Calculations on the reaction HfCp(NMe2)3 → C11H22HfN3* + H* (by C-H scission; HfCp(NMe2)3 = (cyclopentadienyl)tris(dimethylamido)hafnium) at a full inhibitor layer of 1,2,4-triazole (bound by triazole → C2H3N3*; 2.7 per nm²), less one molecule per cell, on clean W(110) (1.48 nm² cell) with r²SCAN+rVV10 yield a Bader charge of the reacting W atom at the transition state of 0.41 e, a Bader charge of the reacting C atom at the transition state of -0.56 e and a Bader charge of the reacting H atom at the transition state of -0.17 e.
With r²SCAN+rVV10//rev-vdW-DF2, we obtain for the reaction IrCl(CO)3* + AlI3* → Ir(CO)3* + AlClI3* on Al/Ir-terminated IrAl(110) (remark: the same calculation in rev-vdW-DF2 missed its lab check; the barrier may be far too high, as the path may not begin at the reactant's lowest pose; only an estimate, as no saddle converged) a reaction barrier referenced to the separately adsorbed reactants of 0.84 eV.
Calculations on CH$_{2}$CHCHN(CH$_{2}$)CH$_{2}$* → CH$_{2}$NCH$_{2}$* + CH$_{2}$CHCH* on Si-terminated NiSi$_{2}$(111) with harmonic transition-state theory on rev-vdW-DF2 (remark: this method missed its lab check on barriers) yield a log10 of the forward rate coefficient in s⁻¹ at 200 °C of -0.2, a log10 of the forward rate coefficient in s⁻¹ at 300 °C of 2.2, a log10 of the forward rate coefficient in s⁻¹ at 400 °C of 4.0 and a base-10 logarithm of the per-site reverse rate constant in s⁻¹ at 300 °C and unit coverages of 0.8.
Calculations on one HCl molecule in phosphosilicate glass with one P to eight Si (modelled as Si32P4O74) with rev-vdW-DF2 on r²SCAN+rVV10 geometries (remark: not checked against measurements; the glass is a bond-switching model; for the intact gas, which may also react with the glass; in some cells a lower path may be missing) yield a median activation energy of permeability for 5 model cells (peak of the lowest-barrier path across the glass, gas-phase reference) of 1.22 eV and a median percolation barrier for diffusion through 5 glass cells, each measured from its deepest site of 1.64 eV.